crystal & space group & case & method & remark & result \\
\hline
reaction Rh(CH2CHCHCH2)(Cp)* → Rh(cyclo[CCHCHCHCH])(CH2CHCHCH2)* + H* on Rh(111) precovered with 12.7 H per nm² & - & cell cross-section 1.57 nm^2 & RPBE//rev-vdW-DF2 & an adsorbate's ring lies on the surface, and has nearly left its metal; an adsorbed state may be short-lived; the barrier may be too high, as the path starts above the reactants' lowest state; the reactant is unbound in this method, so this means little & activation barrier relative to the adsorbed reactant 0.97 eV \\
indium gallium oxide (amorphous, 2 In per 1 Ga) & - & O atom (bonded to 2 In and 2 Ga; 3.61 Å from the defect) at an O vacancy (charge 0; the missing O was bonded to 2 In and 2 Ga; nearest metals In at 1.8 Å, Ga at 1.8 Å, In at 2.1 Å, Ga at 2.3 Å and Ga at 3.7 Å) & HSE06 on r2SCAN geometries & such values missed their lab check; a learned potential made the glass; the sign means little, as η is near 1 & nuclear quadrupole coupling constant C_Q of ¹⁷O 3.96 MHz \\
a free-standing (0001) film of 7 cation layers cut from wurtzite (P63mc) ZnO & - & 2×2 cell, with 2 × (OH⁻ added on the positive face and H⁺ added on the negative face), doped with 1 Ca for Zn per 36 Å² cell, dopants in the outermost cation layer at the polarization's negative face & LDA on r2SCAN+rVV10 geometries & not checked against measurements; sensitive to the arrangement of H & vacuum-level step change ΔΔE_vac (doped minus undoped, positive minus negative side of the polarisation) 0.03 eV \\
Al3Li & Pm-3m, No. 221 & Al-Li divacancy & r2SCAN & not checked against measurements; its lowest form is 2 × Li vacancy plus Li on Al's site & binding energy of the complex (2 × Li vacancy and Li on Al's site, energy released on pairing) -0.02 eV \\
2H-AlN & - & complex formed by Ca replacing Al and Ca replacing Al, charge 0, spin 1, about C1 symmetry, nucleus: Al with 4 N at 1.86 to 1.90 Å, 3.81 Å from the atom with the most spin & r2SCAN on HSE06 geometries & the isotropic part lacks core polarization & isotropic ²⁷Al HFCC -12.5 MHz; ²⁷Al dipolar hyperfine coupling b (A∥ = a_iso + 2b) 0.24 MHz \\
amorphous In-Ga-Zn-O (In:Ga:Zn = 2:1:3) & - & metal atom (of those within 4 Å) whose 1s level changes most at interstitial H (charge +1) & HSE06 ΔSCF on r2SCAN geometries & not checked against measurements; a learned potential made the glass; without the cell's charged background, about 0.2 eV higher per unit of positive charge; some sites include a lasting rearrangement of the glass & average Ga 2p binding energy shift for 4 sites occupied by Ga, with respect to the Ga average in the defect-free film 0.14 eV; Ga 2p BE shift vs. the defect-free film's Ga mean (lowest of 4 Ga sites) -0.17 eV; highest Ga 2p core-level shift among 4 Ga sites, relative to the mean Ga 2p binding energy of the defect-free film 0.33 eV; average In 3d binding energy shift for 12 sites occupied by In, with respect to the In average in the defect-free film 0.23 eV; In 3d BE shift vs. the defect-free film's In mean (lowest of 12 In sites) -0.50 eV; highest In 3d core-level shift among 12 In sites, relative to the mean In 3d binding energy of the defect-free film 0.69 eV \\
hydrogen interstitial (H_i) in amorphous In-La oxide with In:La = 5:1 & - & -1 charge, hydroxyl H on an O linked to In at 2.13, 2.43 Å and La at 2.50 Å, next O at 1.6 Å from H & r2SCAN & a learned potential made the glass; this method's wavenumbers just missed their lab check & harmonic vibrational frequency of the O-H stretch 3098 cm⁻¹; oxygen–hydrogen bond length 0.993 angstrom; Bader charge of H 0.60 e \\
rock-salt MgO & - & complex formed by Li replacing Mg and interstitial H, charge state 0 & r2SCAN & - & Bader effective charge of an individual Mg atom at a distance of 2.8 Å from the defect center 1.67 e; Bader effective charge of an individual O atom at a distance of 3.3 Å from the defect center -1.67 e; Mg Bader charge averaged over 2 atoms located 3.3 Å from the center of the defect 1.67 e; Bader effective charge of an individual Mg atom at a distance of 3.4 Å from the defect center 1.67 e; Bader effective charge of an individual Mg atom at a distance of 3.8 Å from the defect center 1.67 e \\
amorphous SiO2 surface with 4.1 OH groups per nm² & - & band of the Si-O stretch of OH bonded to Si (mixed with the antisymmetric Si-O stretch of OH bonded to Si; bend of OH bonded to Si; the higher in wavenumber of 2 such; one mode per cell), supercell cross-section 1.5 nm² & PBEsol & not checked against measurements; one small patch, and a learned potential made the glass & infrared intensity per cell for polarization perpendicular to the surface 0.0 km/mol \\
gas-phase reaction Rh(Me-amd)3 + NH3 → Rh(NH2)(Me-amd)2 + HMe-amd & - & Me-amd: N,N'-dimethylacetamidinato & PBE0-D3(BJ) & not checked against measurements & reaction entropy at 298 K and 1 bar 38 J/(mol K) \\
monoclinic ZrO2 & P21/c, No. 14 & Se replacing O, O site in a shell of 4 Zr, mean radius 2.21 Å, charge states +4 and +3 with net moments of 0 μB and 1 μB respectively, the +3 state being metastable & r2SCAN & it has rearranged away from the named sites; one charge is never the lowest (negative U); the host also self-traps holes; such energies were too low in their lab check & vertical photoionization energy for hole emission from charge state +4 3.64 eV \\
Ti atom dissolved interstitially in amorphous HfAl2O5 & - & +4 charge state, average over supercells & RPA on r2SCAN's orbitals & not checked against measurements; a learned potential made the glass; a lower path may be missing; from 1 of 2 cells & r2SCAN-referenced change in the barrier to diffuse 10 Å away from the lowest site 0.14 eV \\
beta-Ga2O3 & C2/m & Pb on Ga's site, on the Ga site with 6 O neighbours at a mean 2.00 Å, net spin 0 μB at charge +1 and 1 μB at charge 0 & HSE06 & one charge is never the lowest (negative U); the host also self-traps holes; from an extrapolated curve; such barriers missed their lab check, and real ones can be far lower & Marcus barrier for valence-band hole capture by the 0 charge state 1.10 eV \\
a shorted capacitor of wurtzite Al0.67Sc0.33N (0001) on Al(111) and under Ru(0001) & - & 8 cation planes thick, ordered alloy with zigzag chains of the rarer cation, fcc Al and hcp Ru strained to fit the film, abrupt single-domain model, at the top electrode & RPBE on r2SCAN+rVV10 geometries & the same calculation in r2SCAN+rVV10 missed its lab check; an electrode reconstructed; includes any change in the interface's bonding & n-type SBH difference between polarization states (away from minus toward the electrode) -0.50 eV \\
TiSi2 & Fddd, No. 70 & Sb hopping between interstitial positions, lattice parameters a < b < c & RPBE on r2SCAN geometries & not checked against measurements & activation energy for migration in three dimensions 1.97 eV; dissolution energy of Sb at the rate-limiting saddle point (reference: bulk antimony) 5.26 eV \\
W(110) clean surface & - & reaction F* + SiMe3* → SiMe3F (ligand's removal by a reducing agent's fragment; following SiMe3F → SiMe3* + F*; the grafted Si is bonded to three W of the surface), periodic surface cell, 1.13 nm² & RPBE//r2SCAN+rVV10 & not checked against measurements & energy barrier 0.79 eV \\